Computed values

| crystal | case | functional | remark | dissociation energy D_0 [eV] |
|---|---|---|---|---|
| the gas-phase dissociation AsHMe⁺ → AsH⁺ + CH3 | - | ωB97M-V//ωB97X-D3(BJ) | not checked against measurements | 3.52 |
| breakup of the free negative ion CH2(SiCl3)2⁻ into SiCl3CH2SiCl2⁻ and Cl fragments | parent molecule: bis(trichlorosilyl)methane | ωB97M-V//ωB97X-D3(BJ) | not checked against measurements | 2.66 |
| the gas-phase dissociation BF(NH2)⁻ → B(NH2) + F⁻ | - | ωB97M-V//ωB97X-D3(BJ) | not checked against measurements | 2.61 |
| gas-phase dissociation HfF(NMe2)3⁺ → Hf(NMe2)3 + F⁺ | - | ωB97M-V//ωB97X-D3(BJ) | not checked against measurements | 17.24 |
| gas-phase dissociation MgMe(NH2)⁺ → MgMe⁺ + NH2 | - | ωB97M-V//ωB97X-D3(BJ) | not checked against measurements | 1.80 |
| dissociation of gaseous SiFClI2⁺ into SiClI2 and F⁺ | - | ωB97M-V//ωB97X-D3(BJ) | not checked against measurements | 14.14 |
| reaction InH(NH3)⁺(g) → InH(g) + NH3⁺(g) | - | ωB97M-V//ωB97X-D3(BJ) | not checked against measurements | 3.56 |
| TiCl4(OH2)⁻(g) → TiCl3(OH2)(g) + Cl⁻(g) | - | ωB97M-V//ωB97X-D3(BJ) | not checked against measurements | 2.51 |